Calculated properties

crystal	symmetry	case	method	remark	result
FeMn2S4	Cm	Ge substituting for Mn (6-fold site), 1 in 8	SOGGA	-	near-Fermi-level density of states (DOS, window half-width ≈ 0.4 eV) 0.654 states/eV per atom; spin polarisation near the Fermi level -15.64 %; total spin moment ms of the cell 3.108 μB; largest atomic spin magnetic moment 3.528 μB
B20 NiSi	P2₁3	point defect Mg_Si, on 1 of 16 sublattice sites	HSEsol	-	near-Fermi-level density of states (DOS, window half-width ≈ 0.4 eV) 0.208 states/eV per atom
CoLaSr	Cmcm	(001) surface, 7.9 Å thick layer	HSE06 hybrid DFT	-	calculated band gap 0.0 eV
scheelite-type VScO₄	I4₁/a	(001) surface, 13.2 Å thick layer	TASK	-	CBM depth below vacuum 4.9 eV
Y₈C₂BiSb₃	Amm2	-	DFT (PBEsol)	-	calculated band gap 0.0 eV
Ti₄La₃O₁₂	Amm2	-	SOGGA	-	near-Fermi-level density of states (DOS, window half-width ≈ 0.4 eV) 0.243 states/eV per atom
V5RhSi2	P-4m2	neutral V vacancy (site 1 of 2), 32-atom cell	r2SCAN meta-GGA	-	near-Fermi-level density of states (DOS, window half-width ≈ 0.4 eV) 0.737 states/eV per atom
AlGaB₂P₄	Pm	point defect Al_Ga⁰, 64-atom supercell, elemental reference states	DFT (PBEsol)	doubtful: the cell isn't fully relaxed	defect formation enthalpy ΔHf -0.2 eV
Al₃Ag₄	Cm	-	r2SCAN meta-GGA	-	cell volume per atom 16 Å³/atom
BaW2O6	C2/m	Cs substituting for Ba, 1 in 4	PET-OMAD-S (machine-learned potential)	-	substitution energy 3.3 eV
Ta₄Se₃S₃	Pm	-	r2SCAN meta-GGA	-	Debye temperature from elastic wave velocities 289.8 K
Zr6N	C2/m	-	HISS	-	near-Fermi-level density of states (DOS, window half-width ≈ 0.4 eV) 0.494 states/eV per atom
Ca2HgBr6	C2/m	sheet, 3 layers	r²SCAN+D3(BJ)-ATM	-	CBM effective mass 0.52 m_0
AlY₃O₆	R3̄	point defect V_Al⁰ (site 1 of 2), 40-atom simulation cell	DFT-LDA	-	total spin moment ms of the cell 3 μB; largest atomic spin magnetic moment 0.314 μB
Y2ScAs2	P4/mbm	neutral Y vacancy, 30-atom cell, from the pure elements	HSE06 hybrid DFT	doubtful: it includes the strain energy of another functional's geometry	defect formation enthalpy ΔHf 2.1 eV
Cu₄AuEr	F4̄3m	point defect Hf_Er, on 1 of 4 sublattice sites	HSE06 hybrid DFT	-	near-Fermi-level density of states (DOS, window half-width ≈ 0.4 eV) 0.345 states/eV per atom; spin polarisation near the Fermi level -1.42 %; total spin moment ms of the cell 9.346 μB; largest atomic spin magnetic moment 3.034 μB